Crystal, Symmetry, Functional, Mixing energy relative to Tl3VS4 and Tl3VSe4 in the I-43m structure [meV atom⁻¹]
orthorhombic S2 Se2 Tl3 V1, "Fmm2, no. 42", hybrid DFT (HSE06), -2.313